Crystal; Space group; Case; Method; Remark; IP [eV]
(010)-oriented Ba1 Sn5 Te6 surface; C2/m; 13.6 Å thick layer; DFT-HSE06; -; 5.06
(001)-oriented Li1 Na3 O5 W1 surface; P-1; 14.1 Å thick layer; GAM; -; 4.54
Cd1 Pb4 Te5; -; (100)-cut slab, ~8 Å thick ({322} of the parent cubic lattice), outermost Te replaced by S; DFT-PBEsol; -; 4.59
cesium selenide; -; (010)-cut slab, thickness of about 10 Å, with substitution of the outermost Cs by Tl; DFT-r2SCAN; -; 4.54
(110)-oriented Cl2 F1 Rb1 surface; P4/mmm; 16.8 Å thick layer; EV93; -; 5.93
(001)-oriented In2 S2 Se1 surface; C2/c; 6.0 Å thick layer; DFT-r2SCAN; -; 5.96
H1 Se2 V1; R3m; two-dimensional (2D) nanosheet, layer count 1; vdW-DF3-opt1; -; 6.06
(110)-oriented Cl1 F3 Pd1 Rb2 surface; Amm2; 7.1 Å thick layer; vdW-DF3-opt1; -; 5.05
MnZnF4; P21/c; (010) surface, 4.8 Å film; DFT-r2SCAN; not the ground state; 6.42
Br1 H1 S1 Zr1; R3m; two-dimensional (2D) nanosheet, layer count 1; HSEsol; doubtful; 7.30
S4 Ti1 Zr1; -; two-dimensional (2D) nanosheet; DFT-HSE06; -; 6.76
(001)-oriented Br10 Ni1 Y6 surface; P-1; 8.3 Å thick layer; DFT-r2SCAN; -; 4.08
(001)-oriented O5 Si2 Zn1 surface; Cmcm; 4.9 Å thick layer; DFT-HSE06; -; 8.34
(001)-oriented H2 Pd1 Rb2 surface; I4/mmm; 19.0 Å thick layer; HISS; -; 2.28
(110)-oriented Ag2 Ge1 In2 O6 surface; C2/m; 9.4 Å thick layer; DFT-r2SCAN; -; 5.00
(100)-oriented sodium iodate surface; Pnma; 6.4 Å thick layer; DFT-r2SCAN; -; 7.29
InCrO3; Pnma; (001) surface, 10.3 Å film; DFT-r2SCAN; not the ground state; 5.08
(100)-oriented Ag2 Al1 B1 Se4 surface; I-4; 14.4 Å thick layer; DFT-r2SCAN; -; 5.75
(100)-oriented S1 Se2 Te2 Zn5 surface; I-4m2; 6.1 Å thick layer; HISS+SOC; -; 5.87
(110)-oriented Ca1 S4 Sr3 surface; P4/mmm; 5.9 Å thick layer; r²SCAN+D3(BJ)-ATM; -; 4.79
(010)-oriented Bi2 I1 In1 S4 surface; C2/m; 3.9 Å thick layer; HISS+SOC; -; 7.11
(010)-oriented Cs1 Se2 Te1 Tl1 surface; C2/m; 5.4 Å thick layer; DFT-HSE06; -; 4.36
C1 F2 Y2; -; (11-20)-cut slab, ~7 Å thick, indexed on the ordered crystal's axes, outermost Y replaced by Sc; DFT-r2SCAN; -; 3.99
Ag2HgGeSe4; I-42m; (100) surface, 8.8 Å film; HISS+SOC; -; 6.47